At the r2SCAN+rVV10 level, Ga (010) on a CaMoO4 (001) (scheelite type) substrate (remark: this method failed its lab check) shows an ideal work of separation of 0.49 J m-2, a work of adhesion (capped at twice the metal surface energy) of 0.49 J m-2 and a wetting angle θ of 129 degrees.

According to r2SCAN+rVV10, I-42d MgGeP2(110) on I-42d MgGeAs2(110) has a work of separation W_sep of 1.71 J m-2, a min. cross-interface atomic distance of 2.34 Å and a potential step due to the interface dipole of 0.04 eV.

According to r2SCAN+rVV10, orthorhombic CsO (011) covered by InSe (0001) [P6_3/mmc] has an ideal work of separation of 0.27 J m-2, a smallest cross-interface atomic separation of 3.61 Å and an interfacial dipole shift of 2.45 eV.

According to r2SCAN+rVV10, Cu (111) on a LaPO4 (001) (monazite type) substrate (remark: this method failed a lab check: a work of adhesion's change between two substrates) has an ideal work of separation of 0.70 J m-2, a work of adhesion (capped at twice the metal surface energy) of 0.70 J m-2 and a wetting angle θ of 129 degrees.

At the r2SCAN+rVV10 level, Ce (001) on a CaF2 (111) (fluorite type) substrate (remark: this method failed a lab check: a work of adhesion's change between two substrates) shows an ideal work of separation of 0.62 J m-2, a work of adhesion (capped at twice the metal surface energy) of 0.62 J m-2 and a wetting angle θ of 125 degrees.

According to r2SCAN+rVV10, F-43m GaSb(110) on Fddd Ag2SeO4(011) has an ideal work of separation of 0.91 J m-2, a smallest cross-interface atomic separation of 2.01 Å and an interfacial dipole shift of -0.69 eV.

At the r2SCAN+rVV10 level, anti-K2NiF4-type Ca4P2O (001) covered by tetragonal HgCdTe2 (001) [zincblende (100)] shows an ideal work of separation of 0.80 J m-2, a smallest cross-interface atomic separation of 2.54 Å and an interfacial dipole shift of 1.52 eV.

At the r2SCAN+rVV10 level, orthorhombic LaGaO3 (110) covered by orthorhombic SnWO4 (010) shows an ideal work of separation of 1.04 J m-2, a smallest cross-interface atomic separation of 2.25 Å and an interfacial dipole shift of 0.22 eV.